Simulation summary

We ran rSCAN on NbTeS (P2/m) and found that its calculated E_g is 0.00 eV. We ran DFT (PBEsol) on RaSnF6 (R-3) (at 12 GPa) and found that its calculated E_g is 5.36 eV. We ran HSE06 hybrid DFT on BaCdO2 (Pnma) and found that its calculated E_g is 2.28 eV. When CuGa3As2Se2 (P-4m2) is calculated with N12-SX, the calculated E_g is 1.02 eV. We ran evGW@r²SCAN on thallium(I) orthovanadate (Tl3VO4) (Imm2) (under uniaxial strain of +1.5% in the [100] direction, other dimensions fixed) (remark: doubtful: the step to a band edge, which was taken from another method's bands, may not hold here) and found that its calculated E_g is 3.94 eV. We ran DFT (PBEsol) on MgLa3Y2 (P4/mmm) and found that its calculated E_g is 0.00 eV. We ran HSE06 hybrid DFT on GaAlB2P4 (Amm2) ((001) biaxial strain, ε = -3%) and found that its calculated E_g is 0.93 eV. We ran optB88-vdW on LaIrAs2 (R-3m) and found that its calculated E_g is 0.00 eV. We ran HSE06 hybrid DFT on KRbMg3GeP4 (P2) (uniaxial [001] strain of +1.2%) and found that its calculated E_g is 1.65 eV. We ran DSH on BeZn2S3 (Imm2) and found that its calculated E_g is 4.69 eV. We ran HISS on Ta3NbMo2 (P4/mmm) and found that its calculated E_g is 0.00 eV. We ran mBJ on AlGaNP (P1) (uniaxial [100] strain of +1.5%) (remark: doubtful: so small a gap may close between the k-points) and found that its calculated E_g is 0.04 eV. When CrCu4 (C2/m) is calculated with r2SCAN meta-GGA, the calculated E_g is 0.00 eV. When RbK3Zn2As2H2 (Pm) (under uniaxial strain of -3.6% in the [001] direction, other dimensions fixed) is calculated with HSE06 hybrid DFT, the calculated E_g is 2.41 eV. We ran vdW-DF2 on K2HgSiSe4 (I-42m) (-1.2% uniaxial strain along [001]) and found that its calculated E_g is 1.36 eV. We ran HSE06 hybrid DFT on Ru3NiSi2 (P-4m2) and found that its calculated E_g is 0.00 eV.